First-principles data

We ran DFT (PBEsol) on Li3BaCd2 (P6/mmm, No. 191) (wavelength: 555, thickness: 10) and found that its redness a* is 3, its yellowness b* is -2, its chroma C* is 3, its share of sunlight that a flat surface absorbs is 26 %, its transmittance of daylight through a film 10 nm thick is 43 % and its width of the hyperbolic range of photon energy is 0.00 eV. When MgN6 (P63/m) (wavelength: 800, thickness: 10) is calculated with DFT (PBEsol), the redness a* is 2, the yellowness b* is -15, the chroma C* is 15, the share of sunlight that a flat surface absorbs is 46 %, the transmittance of daylight through a film 10 nm thick is 69 % and the width of the hyperbolic range of photon energy is 0.00 eV. We ran r2SCAN meta-GGA on HgTaS2 (Pmc21, No. 26) (wavelength: 1425, thickness: 10) and found that its redness a* is 5, its yellowness b* is -7, its chroma C* is 9, its share of sunlight that a flat surface absorbs is 62 %, its transmittance of daylight through a film 10 nm thick is 70 % and its width of the hyperbolic range of photon energy is 0.96 eV. When HfTa15O35 (Amm2, No. 38) (wavelength: 633, thickness: 10) is calculated with DFT (PBEsol), the redness a* is 20, the yellowness b* is -6, the chroma C* is 21, the share of sunlight that a flat surface absorbs is 58 %, the transmittance of daylight through a film 10 nm thick is 87 % and the width of the hyperbolic range of photon energy is 1.22 eV. We ran DFT (PBEsol) on Sn3TaS8 (P-3m1, No. 164) (wavelength: 633, thickness: 200) and found that its redness a* is 0.00, its yellowness b* is 4, its chroma C* is 4, its share of sunlight that a flat surface absorbs is 68 %, its transmittance of daylight through a film 200 nm thick is 0.0 % and its width of the hyperbolic range of photon energy is 0.28 eV. When SrCu2Ga (R-3m, No. 166) (wavelength: 497, thickness: 10) is calculated with r2SCAN meta-GGA, the redness a* is 8, the yellowness b* is 8, the chroma C* is 12, the share of sunlight that a flat surface absorbs is 33 %, the transmittance of daylight through a film 10 nm thick is 53 % and the width of the hyperbolic range of photon energy is 0.47 eV. When SrNi2As2 (I4/mmm, No. 139) (wavelength: 633, thickness: 10) is calculated with DFT (PBEsol), the redness a* is 2, the yellowness b* is 19, the chroma C* is 19, the share of sunlight that a flat surface absorbs is 46 %, the transmittance of daylight through a film 10 nm thick is 41 % and the width of the hyperbolic range of photon energy is 0.00 eV. When AcTeSe (P4/nmm, No. 129) (wavelength: 1064, thickness: 10) is calculated with r2SCAN meta-GGA, the redness a* is 33, the yellowness b* is 26, the chroma C* is 42, the share of sunlight that a flat surface absorbs is 48 %, the transmittance of daylight through a film 10 nm thick is 90 % and the width of the hyperbolic range of photon energy is 1.85 eV. We ran r2SCAN meta-GGA on Na23Ba6B30 (P4/mmm) (wavelength: 800, thickness: 10) and found that its redness a* is 23, its yellowness b* is 32, its chroma C* is 39, its share of sunlight that a flat surface absorbs is 35 %, its transmittance of daylight through a film 10 nm thick is 84 % and its width of the hyperbolic range of photon energy is 0.00 eV. When SrNb2O5 (I41/amd) (wavelength: 633, thickness: 10) is calculated with DFT (PBEsol), the redness a* is 44, the yellowness b* is 23, the chroma C* is 50, the share of sunlight that a flat surface absorbs is 48 %, the transmittance of daylight through a film 10 nm thick is 82 % and the width of the hyperbolic range of photon energy is 0.45 eV. When orthorhombic CaMoO3 (wavelength: 633, thickness: 10) is calculated with DFT (PBEsol), the redness a* is 40, the yellowness b* is 70, the chroma C* is 80, the share of sunlight that a flat surface absorbs is 37 %, the transmittance of daylight through a film 10 nm thick is 95 % and the width of the hyperbolic range of photon energy is 0.02 eV. When Zr2NbCN2 (P3m1) (wavelength: 800, thickness: 10) is calculated with DFT (PBEsol), the redness a* is -4, the yellowness b* is 53, the chroma C* is 53, the share of sunlight that a flat surface absorbs is 28 %, the transmittance of daylight through a film 10 nm thick is 63 % and the width of the hyperbolic range of photon energy is 0.00 eV. When Na2Ca5O5 (I4/mmm, No. 139) (wavelength: 633, thickness: 10) is calculated with r2SCAN meta-GGA, the redness a* is 16, the yellowness b* is -37, the chroma C* is 41, the share of sunlight that a flat surface absorbs is 55 %, the transmittance of daylight through a film 10 nm thick is 83 % and the width of the hyperbolic range of photon energy is 1.33 eV. We ran r2SCAN meta-GGA on LiCuTi2O3 (P4/mmm, No. 123) (wavelength: 633, thickness: 10) and found that its redness a* is -9, its yellowness b* is -1, its chroma C* is 9, its share of sunlight that a flat surface absorbs is 51 %, its transmittance of daylight through a film 10 nm thick is 40 % and its width of the hyperbolic range of photon energy is 0.00 eV. We ran DFT (PBEsol) on PtInTe (F-43m, No. 216) (wavelength: 633, thickness: 10) and found that its redness a* is -1, its yellowness b* is 3, its chroma C* is 3, its share of sunlight that a flat surface absorbs is 48 %, its transmittance of daylight through a film 10 nm thick is 14 % and its width of the hyperbolic range of photon energy is 0.00 eV. When K7AuC58 (P2/m, No. 10) (wavelength: 633, thickness: 10) is calculated with r2SCAN meta-GGA, the redness a* is 30, the yellowness b* is 4, the chroma C* is 30, the share of sunlight that a flat surface absorbs is 59 %, the transmittance of daylight through a film 10 nm thick is 91 % and the width of the hyperbolic range of photon energy is 1.07 eV. We ran DFT (PBEsol) on CaDyS2 (Fd-3m, No. 227) (wavelength: 555, thickness: 200) and found that its redness a* is 44, its yellowness b* is 3, its chroma C* is 44, its share of sunlight that a flat surface absorbs is 47 %, its transmittance of daylight through a film 200 nm thick is 13 % and its width of the hyperbolic range of photon energy is 0.00 eV. We ran DFT (PBEsol) on Na9Ga25N25 (P3m1, No. 156) (wavelength: 1064, thickness: 10) and found that its redness a* is -7, its yellowness b* is -8, its chroma C* is 10, its share of sunlight that a flat surface absorbs is 65 %, its transmittance of daylight through a film 10 nm thick is 88 % and its width of the hyperbolic range of photon energy is 0.00 eV. When Lu4S5 (I4/m, No. 87) (wavelength: 633, thickness: 200) is calculated with DFT (PBEsol), the redness a* is 9, the yellowness b* is -25, the chroma C* is 27, the share of sunlight that a flat surface absorbs is 54 %, the transmittance of daylight through a film 200 nm thick is 17 % and the width of the hyperbolic range of photon energy is 0.00 eV. We ran DFT (PBEsol) on RaBaCu4As4 (Cmmm, No. 65) (wavelength: 633, thickness: 10) and found that its redness a* is 0.00, its yellowness b* is 3, its chroma C* is 3, its share of sunlight that a flat surface absorbs is 49 %, its transmittance of daylight through a film 10 nm thick is 50 % and its width of the hyperbolic range of photon energy is 0.26 eV. We ran r2SCAN meta-GGA on MgRh4Ir4 (P-3m1, No. 164) and found that its redness a* is 0.00, its least plasma energy over polarisations is 3.90 eV, its share of sunlight that a flat surface absorbs is 19 %, its plasmonic quality −ε1/ε2 at 633 nm is 1.03, its reflectance at 633 nm is 80 % and its transmittance of daylight through a film 10 nm thick is 12 %. We ran DFT (PBEsol) on purple plague (AuAl2) (Fm-3m) (wavelength: 633, thickness: 10) and found that its redness a* is 13, its yellowness b* is -28, its chroma C* is 31, its share of sunlight that a flat surface absorbs is 31 %, its transmittance of daylight through a film 10 nm thick is 56 % and its width of the hyperbolic range of photon energy is 0.00 eV. When Hf3TaN5 (Cm, No. 8) (wavelength: 633, thickness: 10) is calculated with r2SCAN meta-GGA, the redness a* is 16, the yellowness b* is 0.00, the chroma C* is 16, the share of sunlight that a flat surface absorbs is 51 %, the transmittance of daylight through a film 10 nm thick is 58 % and the width of the hyperbolic range of photon energy is 0.46 eV. When Ag2Cu2Ga6O9 (P21/m, No. 11) (wavelength: 808, thickness: 10) is calculated with r2SCAN meta-GGA, the redness a* is 25, the yellowness b* is 36, the chroma C* is 44, the share of sunlight that a flat surface absorbs is 47 %, the transmittance of daylight through a film 10 nm thick is 83 % and the width of the hyperbolic range of photon energy is 0.57 eV. When AgO (P42/mmc, No. 131) (wavelength: 633, thickness: 200) is calculated with DFT (PBEsol), the redness a* is -9, the yellowness b* is -15, the chroma C* is 17, the share of sunlight that a flat surface absorbs is 54 %, the transmittance of daylight through a film 200 nm thick is 6 % and the width of the hyperbolic range of photon energy is 0.00 eV. When Ag9Cu8Ga21O36 (P-3m1, No. 164) (wavelength: 950, thickness: 10) is calculated with DFT (PBEsol), the redness a* is 7, the yellowness b* is -21, the chroma C* is 22, the share of sunlight that a flat surface absorbs is 61 %, the transmittance of daylight through a film 10 nm thick is 92 % and the width of the hyperbolic range of photon energy is 0.60 eV. When BaSb4Te3 (P4/mmm, No. 123) (wavelength: 633, thickness: 10) is calculated with DFT (PBEsol), the redness a* is 0.00, the yellowness b* is 3, the chroma C* is 3, the share of sunlight that a flat surface absorbs is 12 %, the transmittance of daylight through a film 10 nm thick is 40 % and the width of the hyperbolic range of photon energy is 0.00 eV. When RbK7ZnSn (P3m1, No. 156) (wavelength: 633, thickness: 10) is calculated with r2SCAN meta-GGA, the redness a* is 32, the yellowness b* is 0.00, the chroma C* is 32, the share of sunlight that a flat surface absorbs is 36 %, the transmittance of daylight through a film 10 nm thick is 85 % and the width of the hyperbolic range of photon energy is 0.10 eV. We ran r2SCAN meta-GGA on LiAu2Al (Fm-3m) (wavelength: 633, thickness: 10) and found that its redness a* is 8, its yellowness b* is -7, its chroma C* is 11, its share of sunlight that a flat surface absorbs is 20 %, its share of daylight that a film 10 nm thick passes is 26 % and its width of the hyperbolic range of photon energy is 0.00 eV. We ran DFT (PBEsol) on ordered Na0.5Li2.5Sn (R3m, No. 160) (wavelength: 633, thickness: 10) and found that its redness a* is -8, its yellowness b* is -33, its chroma C* is 34, its share of sunlight that a flat surface absorbs is 41 %, its transmittance of daylight through a film 10 nm thick is 62 % and its width of the hyperbolic range of photon energy is 0.00 eV. When KMo3S3 (P63/m, No. 176) (wavelength: 633, thickness: 10) is calculated with r²SCAN+rVV10, the redness a* is 0.00, the yellowness b* is -9, the chroma C* is 9, the share of sunlight that a flat surface absorbs is 64 %, the transmittance of daylight through a film 10 nm thick is 45 % and the width of the hyperbolic range of photon energy is 0.49 eV.